First-principles data

compound; case; functional; remark; result
amorphous In-Ga-Zn-O (In:Ga:Zn = 2:2:1); "O atom (of a hydroxyl; neighbours Ga at 1.87 Å (which has 4 O), Ga at 2.05 Å (5 O); H at 0.997 Å; 1.0 Å from the defect) at interstitial H (charge +1; as a hydroxyl; nearest metals Ga at 2.2 Å, Ga at 2.5 Å, Ga at 2.7 Å, In at 2.8 Å and Ga at 3.3 Å)"; r2SCAN meta-GGA; "not checked against measurements; a learned potential made the glass; without the cell's charged background, about 0.2 eV higher per unit of positive charge; with the core hole its sign may differ"; "initial-state O 1s core-level binding energy shift relative to the O average in the defect-free film 0.61 eV; initial-state ΔBE(O 1s) vs. the same atom without the defect 1.15 eV"
melt-quenched amorphous InGaZnO4 (quench rate 270 K/ps); "O atom (bonded to 1 In and 3 Zn; 3.05 Å from the defect) at interstitial H (charge -1; as H on metal; nearest metals Ga at 1.8 Å, Zn at 1.8 Å, Zn at 2.0 Å, Ga at 2.7 Å and In at 3.5 Å)"; r2SCAN meta-GGA; "not checked against measurements; a learned potential made the glass; usually not the lowest form at this charge; without the cell's charged background, about 0.2 eV higher per unit of positive charge; with the core hole its sign may differ"; "initial-state O 1s core-level binding energy shift relative to the O average in the defect-free film 0.07 eV; initial-state ΔBE(O 1s) vs. the same atom without the defect 0.12 eV"
amorphous In-Ga-Zn-O (In:Ga:Zn = 1:1:2); "O atom (bonded to 2 In and 2 Zn; 2.62 Å from the defect) at an O vacancy holding two H (charge +2; as one H on metal and a hydroxyl; the missing O was bonded to 3 In and 1 Zn; nearest metals Zn at 1.9 Å, In at 2.0 Å, In at 2.3 Å, In at 2.9 Å and Zn at 3.7 Å)"; r2SCAN meta-GGA; "not checked against measurements; a learned potential made the glass; without the cell's charged background, about 0.2 eV higher per unit of positive charge; with the core hole its sign may differ"; "initial-state O 1s core-level binding energy shift relative to the O average in the defect-free film 0.72 eV; initial-state ΔBE(O 1s) vs. the same atom without the defect 0.31 eV"
amorphous In-Ga-O with In:Ga = 2:1; "O atom (bonded to 2 In and 1 Ga; 3.06 Å from the defect) at an O vacancy (charge +2; the missing O was bonded to 2 In and 2 Ga; nearest metals Ga at 2.2 Å, In at 2.6 Å, In at 2.7 Å, Ga at 2.7 Å and Ga at 3.4 Å)"; r2SCAN meta-GGA; "not checked against measurements; a learned potential made the glass; without the cell's charged background, about 0.2 eV higher per unit of positive charge; with the core hole its sign may differ"; "initial-state O 1s core-level binding energy shift relative to the O average in the defect-free film -0.15 eV; initial-state ΔBE(O 1s) vs. the same atom without the defect 0.24 eV"
amorphous In-Ga-Zn-O (In:Ga:Zn = 2:1:1); "O atom (bonded to 3 In and 1 Ga; 2.83 Å from the defect) at an O vacancy holding two H (charge 0; as two H on metals; the missing O was bonded to 3 In and 1 Zn; nearest metals In at 2.0 Å, In at 2.2 Å, In at 2.3 Å, Zn at 3.1 Å and Ga at 3.6 Å)"; r2SCAN meta-GGA; "not checked against measurements; a learned potential made the glass; with the core hole its sign may differ"; "initial-state O 1s core-level binding energy shift relative to the O average in the defect-free film 0.78 eV; initial-state ΔBE(O 1s) vs. the same atom without the defect 0.28 eV"
amorphous In-Zn-O with In:Zn = 1:3; "O atom (bonded to 2 In and 1 Zn; 2.87 Å from the defect) at interstitial H (charge -1; as H on metal; nearest metals Zn at 1.6 Å, Zn at 1.7 Å, Zn at 2.6 Å, Zn at 2.6 Å and Zn at 2.8 Å)"; r2SCAN meta-GGA; "not checked against measurements; a learned potential made the glass; usually not the lowest form at this charge; includes a lasting rearrangement of the glass; without the cell's charged background, about 0.2 eV higher per unit of positive charge; with the core hole its sign may differ"; "initial-state O 1s core-level binding energy shift relative to the O average in the defect-free film -0.20 eV; initial-state ΔBE(O 1s) vs. the same atom without the defect 0.29 eV"
amorphous In-Ga-Zn-O (In:Ga:Zn = 1:4:1); "O atom (bonded to 3 Ga; 2.88 Å from the defect) at an O vacancy holding two H (charge +2; as one H on metal and a hydroxyl; the missing O was bonded to 1 In and 2 Ga; nearest metals Ga at 1.6 Å, Ga at 2.0 Å, In at 2.6 Å, Ga at 3.2 Å and Ga at 3.3 Å)"; r2SCAN meta-GGA; "not checked against measurements; a learned potential made the glass; without the cell's charged background, about 0.2 eV higher per unit of positive charge; with the core hole its sign may differ"; "initial-state O 1s core-level binding energy shift relative to the O average in the defect-free film -0.48 eV; initial-state ΔBE(O 1s) vs. the same atom without the defect 0.28 eV"
amorphous In-Ga-Zn oxide (In:Ga:Zn = 4:2:3); "O atom (bonded to 3 In and 1 Zn; 2.56 Å from the defect) at an O vacancy holding one H (charge -1; as H on metal; the missing O was bonded to 3 In and 1 Zn; nearest metals In at 1.9 Å, In at 2.2 Å, In at 2.2 Å, In at 2.4 Å and Zn at 2.9 Å)"; r2SCAN meta-GGA; "not checked against measurements; a learned potential made the glass; it may ionize in a larger cell; metals trap two of the electrons, and in HSE06 such forms are almost never as stable as charge +1; without the cell's charged background, about 0.2 eV higher per unit of positive charge; with the core hole its sign may differ"; "initial-state O 1s core-level binding energy shift relative to the O average in the defect-free film 0.04 eV; initial-state ΔBE(O 1s) vs. the same atom without the defect 0.42 eV"
amorphous In-Ga-Zn oxide (In:Ga:Zn = 10:1:1); "O atom (bonded to 3 In; 2.94 Å from the defect) at an O vacancy (charge +2; the missing O was bonded to 3 In; nearest metals In at 2.3 Å, In at 2.5 Å, In at 3.0 Å, In at 3.2 Å and In at 3.5 Å)"; r2SCAN meta-GGA; "not checked against measurements; a learned potential made the glass; without the cell's charged background, about 0.2 eV higher per unit of positive charge; with the core hole its sign may differ"; "initial-state O 1s core-level binding energy shift relative to the O average in the defect-free film 0.41 eV; initial-state ΔBE(O 1s) vs. the same atom without the defect 0.41 eV"
amorphous form of In2O3; "O atom (bonded to 4 In; 3.06 Å from the defect) at interstitial H (charge +1; as a hydroxyl; nearest metals In at 2.5 Å, In at 2.6 Å, In at 2.7 Å, In at 2.8 Å and In at 3.0 Å)"; r2SCAN meta-GGA; "not checked against measurements; a learned potential made the glass; without the cell's charged background, about 0.2 eV higher per unit of positive charge; with the core hole its sign may differ"; "initial-state O 1s core-level binding energy shift relative to the O average in the defect-free film 0.05 eV; initial-state ΔBE(O 1s) vs. the same atom without the defect -0.03 eV"
amorphous In-Ga-Zn-O (In:Ga:Zn = 5:1:3); "O atom (bonded to 1 In and 3 Zn; to 2 In and 2 Zn without the defect; 3.30 Å from the defect) at an O vacancy holding one H (charge -1; as H on metal; the missing O was bonded to 2 In, 1 Ga and 1 Zn; nearest metals In at 1.8 Å, In at 1.9 Å, In at 2.7 Å, In at 3.3 Å and Ga at 3.6 Å)"; r2SCAN meta-GGA; "not checked against measurements; a learned potential made the glass; it may ionize in a larger cell; metals trap two of the electrons, and in HSE06 such forms are almost never as stable as charge +1; without the cell's charged background, about 0.2 eV higher per unit of positive charge; with the core hole its sign may differ"; "initial-state O 1s core-level binding energy shift relative to the O average in the defect-free film -0.21 eV; initial-state ΔBE(O 1s) vs. the same atom without the defect -0.27 eV"
HfO2 (amorphous) contacted on both sides by TaN(001); model's only O atom bonded to two Hf in the amorphous HfO2 in a stack; PBEsol on r2SCAN geometries; "atoms' shifts narrowly missed their lab check; one small model of the interface; the shift's zero is unsure by a few tenths of an eV"; initial-state O 1s binding-energy shift (relative to the mean line 3 to 5.5 Å from the metal in the amorphous HfO2) -0.34 eV
amorphous In-Ga-Zn-O (In:Ga:Zn = 5:1:6); "O atom (bonded to 4 Zn; 3.12 Å from the defect) at interstitial H (charge +1; as a hydroxyl; nearest metals Zn at 2.6 Å, Zn at 2.6 Å, In at 2.6 Å, Zn at 2.8 Å and Zn at 2.8 Å)"; r2SCAN meta-GGA; "not checked against measurements; a learned potential made the glass; includes a lasting rearrangement of the glass; without the cell's charged background, about 0.2 eV higher per unit of positive charge; with the core hole its sign may differ"; "initial-state O 1s core-level binding energy shift relative to the O average in the defect-free film -0.08 eV; initial-state ΔBE(O 1s) vs. the same atom without the defect 0.02 eV"
amorphous In-Ga-Zn-O (In:Ga:Zn = 3:2:1); "O atom (bonded to 2 In, 1 Ga and 1 Zn; 2.59 Å from the defect) at an O vacancy holding one H (charge -1; as H on metal; the missing O was bonded to 2 In and 1 Zn; nearest metals In at 2.0 Å, Zn at 2.3 Å, In at 2.5 Å, Ga at 2.8 Å and Ga at 3.4 Å)"; r2SCAN meta-GGA; "not checked against measurements; a learned potential made the glass; it may ionize in a larger cell; metals trap two of the electrons, and in HSE06 such forms are almost never as stable as charge +1; without the cell's charged background, about 0.2 eV higher per unit of positive charge; with the core hole its sign may differ"; "initial-state O 1s core-level binding energy shift relative to the O average in the defect-free film 0.01 eV; initial-state ΔBE(O 1s) vs. the same atom without the defect 0.39 eV"
amorphous In-Ga-O with In:Ga = 1:1; "O atom (bonded to 3 In and 1 Ga; 2.74 Å from the defect) at an O vacancy holding one H (charge +1; as H on metal; the missing O was bonded to 3 In and 1 Ga; nearest metals Ga at 1.9 Å, In at 2.2 Å, In at 2.5 Å, In at 2.8 Å and In at 3.2 Å)"; r2SCAN meta-GGA; "not checked against measurements; a learned potential made the glass; without the cell's charged background, about 0.2 eV higher per unit of positive charge; with the core hole its sign may differ"; "initial-state O 1s core-level binding energy shift relative to the O average in the defect-free film 0.77 eV; initial-state ΔBE(O 1s) vs. the same atom without the defect 0.29 eV"
amorphous In-Ga-Zn-O (In:Ga:Zn = 1:2:1); "O atom (bonded to 1 In and 2 Ga; 3.83 Å from the defect) at an O vacancy holding one H (charge -1; as H on metal; the missing O was bonded to 2 In and 1 Ga; nearest metals Ga at 1.6 Å, In at 1.9 Å, In at 2.3 Å, In at 3.2 Å and Zn at 3.3 Å)"; r2SCAN meta-GGA; "not checked against measurements; a learned potential made the glass; metals trap two of the electrons, and in HSE06 such forms are almost never as stable as charge +1; without the cell's charged background, about 0.2 eV higher per unit of positive charge; with the core hole its sign may differ"; "initial-state O 1s core-level binding energy shift relative to the O average in the defect-free film 0.01 eV; initial-state ΔBE(O 1s) vs. the same atom without the defect 0.03 eV"
amorphous In-Ga-Zn oxide (In:Ga:Zn = 3:1:2); "O atom (bonded to 2 In and 1 Zn; 3.46 Å from the defect) at interstitial H (charge -1; as a hydroxyl; nearest metals Zn at 2.2 Å, In at 2.4 Å, In at 2.6 Å, In at 2.7 Å and Ga at 3.0 Å)"; r2SCAN meta-GGA; "not checked against measurements; a learned potential made the glass; metals trap two of the electrons, and in HSE06 such forms are almost never as stable as charge +1; without the cell's charged background, about 0.2 eV higher per unit of positive charge; with the core hole its sign may differ"; "initial-state O 1s core-level binding energy shift relative to the O average in the defect-free film -0.42 eV; initial-state ΔBE(O 1s) vs. the same atom without the defect -0.06 eV"
amorphous In-Zn-O with In:Zn = 1:1; "O atom (bonded to 4 In; 3.05 Å from the defect) at interstitial H (charge -1; as a hydroxyl; nearest metals In at 2.6 Å, In at 2.6 Å, Zn at 2.7 Å, In at 2.7 Å and In at 2.9 Å)"; r2SCAN meta-GGA; "not checked against measurements; a learned potential made the glass; it may ionize in a larger cell; metals trap two of the electrons, and in HSE06 such forms are almost never as stable as charge +1; without the cell's charged background, about 0.2 eV higher per unit of positive charge; with the core hole its sign may differ"; "initial-state O 1s core-level binding energy shift relative to the O average in the defect-free film 0.30 eV; initial-state ΔBE(O 1s) vs. the same atom without the defect -0.04 eV"
amorphous In-Ga-Zn oxide (In:Ga:Zn = 1:1:4); "O atom (bonded to 1 In and 3 Zn; 3.63 Å from the defect) at an O vacancy holding one H (charge -1; as H on metal; the missing O was bonded to 1 Ga and 2 Zn; nearest metals Ga at 1.9 Å, Zn at 2.0 Å, Zn at 2.5 Å, Zn at 3.5 Å and Zn at 3.6 Å)"; r2SCAN meta-GGA; "not checked against measurements; a learned potential made the glass; metals trap two of the electrons, and in HSE06 such forms are almost never as stable as charge +1; includes a lasting rearrangement of the glass; without the cell's charged background, about 0.2 eV higher per unit of positive charge; with the core hole its sign may differ"; "initial-state O 1s core-level binding energy shift relative to the O average in the defect-free film -0.06 eV; initial-state ΔBE(O 1s) vs. the same atom without the defect 0.23 eV"
amorphous Ga-Zn-O with Ga:Zn = 2:1; "O atom (bonded to 2 Ga and 1 Zn; 3.89 Å from the defect) at interstitial H (charge +1; as a hydroxyl; nearest metals Ga at 2.2 Å, Ga at 2.3 Å, Ga at 2.6 Å, Ga at 2.8 Å and Ga at 3.4 Å)"; r2SCAN meta-GGA; "not checked against measurements; a learned potential made the glass; without the cell's charged background, about 0.2 eV higher per unit of positive charge; with the core hole its sign may differ"; "initial-state O 1s core-level binding energy shift relative to the O average in the defect-free film -0.06 eV; initial-state ΔBE(O 1s) vs. the same atom without the defect -0.01 eV"
amorphous In-Ga-Zn-O (In:Ga:Zn = 4:1:1); "O atom (bonded to 3 In and 1 Zn; 2.81 Å from the defect) at an O vacancy holding one H (charge -1; as H on metal; the missing O was bonded to 3 In and 1 Zn; nearest metals Zn at 1.6 Å, In at 2.1 Å, In at 2.2 Å, In at 3.6 Å and In at 3.7 Å)"; r2SCAN meta-GGA; "not checked against measurements; a learned potential made the glass; it may ionize in a larger cell; metals trap two of the electrons, and in HSE06 such forms are almost never as stable as charge +1; includes a lasting rearrangement of the glass; without the cell's charged background, about 0.2 eV higher per unit of positive charge; with the core hole its sign may differ"; "initial-state O 1s core-level binding energy shift relative to the O average in the defect-free film -0.15 eV; initial-state ΔBE(O 1s) vs. the same atom without the defect 0.03 eV"
amorphous In-Ga-Zn-O (In:Ga:Zn = 1:3:6); "O atom (bonded to 2 In, 1 Ga and 1 Zn; 2.82 Å from the defect) at interstitial H (charge -1; as a hydroxyl; nearest metals Zn at 2.4 Å, Zn at 2.7 Å, In at 2.7 Å, In at 2.7 Å and In at 2.8 Å)"; r2SCAN meta-GGA; "not checked against measurements; a learned potential made the glass; metals trap two of the electrons, and in HSE06 such forms are almost never as stable as charge +1; includes a lasting rearrangement of the glass; without the cell's charged background, about 0.2 eV higher per unit of positive charge; with the core hole its sign may differ"; "initial-state O 1s core-level binding energy shift relative to the O average in the defect-free film -0.38 eV; initial-state ΔBE(O 1s) vs. the same atom without the defect 0.14 eV"
amorphous In-Ga-Zn-O (In:Ga:Zn = 1:3:2); "O atom (bonded to 2 Ga and 1 Zn; 2.88 Å from the defect) at interstitial H (charge -1; as H on metal; nearest metals Zn at 1.6 Å, In at 2.1 Å, Ga at 2.4 Å, Ga at 3.1 Å and Ga at 3.2 Å)"; r2SCAN meta-GGA; "not checked against measurements; a learned potential made the glass; usually not the lowest form at this charge; includes a lasting rearrangement of the glass; without the cell's charged background, about 0.2 eV higher per unit of positive charge; with the core hole its sign may differ"; "initial-state O 1s core-level binding energy shift relative to the O average in the defect-free film 0.31 eV; initial-state ΔBE(O 1s) vs. the same atom without the defect -0.04 eV"